Calculated properties

[r²SCAN+rVV10] otherwise hydrogen-saturated 2×1 silicon (001) surface, band of the wag of SiH2 bonded to Ge and Si (one mode per cell) at the reacting site after the step Si2H6(g) → Si2H5* + H* (at the two atoms of one dimer (bare Si and bare Ge)), cell covering 2.4 square nanometres (remark: the product may have lower forms): share of the named motion in the band = 66 %
[r²SCAN+rVV10] hydroxyl-terminated monoclinic HfO2(-111) with 2.3 terminal and 2.3 bridged OH per nm², band of the skeletal bend at C bonded to two C and N (mixed with the Hf-N stretch of NH bonded to C and Hf; skeletal bend at Hf bonded to N and six O; the 4th highest in wavenumber of 4 such; one mode per cell) at the reacting site after the step OH* + aniline → NHPh* + H2O, cell covering 1.3 square nanometres (remark: the product may have lower forms; less sure, as it couples to atoms that were held): share of the named motion in the band = 27 %
[r²SCAN+rVV10] α-cristobalite SiO2(101) with a single-silanol density of 4.9 nm⁻², band of the bend of CH bonded to two C and Ru (mixed with the C-C stretch of CH bonded to two C and Ru; the 4th highest in wavenumber of 5 such; 2 modes per cell) at the reacting site after the step O-H* + Ru(EtCp)(dmpd) → O-Ru(EtCp)* + Hdmpd (dmpd = 2,4-dimethylpentadienyl), cell covering 1.6 square nanometres (remark: the product may have lower forms): share of the named motion in the band = 60 %